First-principles data

Within full matrix elements in PBEsol, on HSE06's bands, NaScTe2 (sodium scandium telluride) (No. 166) is found to have an electron mobility from full matrix elements of 50 cm²/(V s).

Within r2SCAN+U, with HSE06's ε∞, Gd2W4O15 (gadolinium tungsten oxide) (No. 14) is found to have a static dielectric constant of 8.

Within r2SCAN meta-GGA, a (10-10) slab of TiMnAs2 (titanium manganese arsenide) (No. 164) is found to have a surface energy of 1.1 J/m².

Within HSE06 hybrid DFT, LiAlSnS4 (I-4) is found to have a calculated band gap of 3.3 eV.

SrMnF6 (strontium manganese fluoride) (No. 148) was studied in r2SCAN+U, where its calculated band gap equals 3.9 eV.

Hf6N (P-31m) was studied in phonons alone in r2SCAN, at 300 K, where its mean free path of electrons at 300 K in r2SCAN equals 3.5 nm.

Within r2SCAN meta-GGA, a (130) slab of TaMo4 intermetallic (No. 87) is found to have a work function of 4.5 eV.

The (100) surface of Au2O3 (Fdd2) was studied in r2SCAN meta-GGA, where its surface energy equals 1.5 J/m².